First-principles data

Formula; Case; Theory; Remark; Distance from adsorbate S to the bonded surface N atom [Å]; Minimum H-to-acceptor distance in H-bonds accepted from nitrogen donors [Å]; Height relative to the topmost heavy atom of the surface before adsorption [Å]
β-Si3N4(0001) with 6.0 NH2 and 6.0 NH per nm²; "S atom (bonded to N of the surface; accepting 2 H bonds from N) of adsorbed atomic S, coverage 0.67 per nm²"; r2SCAN+rVV10; at best metastable, as a reacted form is lower; 1.82; 2.63; 1.5